First-principles data

When Ba3Ti2Os2O12 in Pn-3m is calculated with r²SCAN, the magnetic moment is 0.00 μB per atom. We ran HSE06 on cubic Bi3CsF10 in Fm-3m, #225 and found that its magnetic moment is 0.00 μB per atom. When hexagonal AlRu3Tm2 in P6_3/mmc, #194 is calculated with r²SCAN (remark: 4f moments left out), the magnetic moment is 0.36 μB per atom. We ran r²SCAN on tetragonal TaTl2CsS4 in P-42_1c, #114 and found that its magnetic moment is 0.00 μB per atom. We ran PBE on orthorhombic ordered Cs0.5Rb0.5Au in Cmcm, #63 and found that its magnetic moment is 0.00 μB per atom. We ran r²SCAN+rVV10 on orthorhombic Sn2CsI5 in Cmmm, #65 and found that its magnetic moment is 0.00 μB per atom. We ran r²SCAN on cubic BeBa3S4 in I-43m, #217 and found that its magnetic moment is 0.00 μB per atom. When trigonal PtKIO6 in P312, #149 is calculated with r²SCAN, the magnetic moment is 0.00 μB per atom. We ran r²SCANh on tetragonal zinc aluminum selenide in I-4, #82 and found that its magnetic moment is 0.00 μB per atom. We ran r²SCAN on tetragonal BeCaC in P4/nmm, #129 and found that its magnetic moment is 0.00 μB per atom. We ran PBEsol on orthorhombic Al2ThLa in Pmmn, #59 and found that its magnetic moment is 0.00 μB per atom. We ran r²SCAN+rVV10 on chalcopyrite CuAlS2 in I-42d and found that its magnetic moment is 0.00 μB per atom. We ran r²SCAN on tetragonal V2LiH6 in I4/mmm, #139 and found that its magnetic moment is 0.00 μB per atom. We ran PBE on tetragonal V2HfH4 in I4_1/a, #88 and found that its magnetic moment is 0.00 μB per atom. We ran r²SCAN on α-phosphorus(V) nitride in C2/c, #15 and found that its magnetic moment is 0.00 μB per atom. When anti-Ruddlesden–Popper Ba4As2O in I4/mmm, #139 is calculated with HSE06, the magnetic moment is 0.00 μB per atom.